[LAK on r2SCAN geometries] amorphous-phase InGaZnO₄, Ga atom (bonded to 4 O; 3.70 Å from the defect) at an O vacancy holding one H (charge +1; as H on metal; the missing O was bonded to 2 In and 1 Ga; nearest metals Ga at 1.8 Å, In at 2.2 Å, In at 3.0 Å, Ga at 3.7 Å and Ga at 3.7 Å) (remark: such values missed their lab check; a learned potential made the glass): ⁷¹Ga quadrupole coupling constant (C_Q) = -14.6 MHz